Formula & Space group & Case & Theory & Remark & Result \\
\hline
C40 MoSi$_{2}$(0001) surface & - & 11.0 Å thick film & PET-OMAD-S (machine-learned potential) & - & surface energy γ 1.89 J/m² \\
MnP-type CrP & Pnma & (010) surface, 4.5 Å film & r²SCAN & doubtful & electronic density of states near the Fermi level (within about 0.2 eV) 0.807 states/eV per atom \\
Si$_{2}$GeSn & R3m & B-on-Si substitution (next to 1 Ge and 3 Sn), on 1 of 14 sublattice sites & r²SCAN & - & substitution energy E$_{sub}$ 0.66 eV \\
In$_{3}$GaS$_{4}$ & - & sheet & MACE-MPA-0+D3(BJ) (machine-learned potential) & doubtful: the cell and its end members may not have kept one structure & alloy formation energy referenced to the corresponding InS and GaS sheets 16.51 meV/atom \\
La$_{3}$FeO$_{6}$ & R3 & N-on-O substitution (next to 1 Fe), x_N = 16.7% & GGA-PBEsol & - & total magnetic moment per cell 4 Bohr magnetons; maximum atom-resolved spin moment 2.677 Bohr magnetons \\
BiSbSeTe$_{2}$ & Pm & P-on-Te substitution (next to 2 Bi and 1 Sb), x_P = 25% & PBE+D3(BJ) & - & lattice parameter a 7.250 Å; length of lattice vector b 4.150 Å; c 9.941 Å; ⟨d$_{NN}$⟩ (dopant site, 3-fold coordination) 2.715 Å; change in cell volume per atom -7.020 % \\
Tl2SeS & Ima2 & - & rev-vdW-DF2 & - & ΔH$_{f}$ -0.30 eV per atom \\
AgPb(110) surface & Pm$\bar{3}$m & 12.9 Å thick film & GGA-PBE & - & average nearest-neighbor distance 3.102 Å; film thickness t from the outermost nuclear positions 10.54 Å; smallest interatomic separation 3.071 Å \\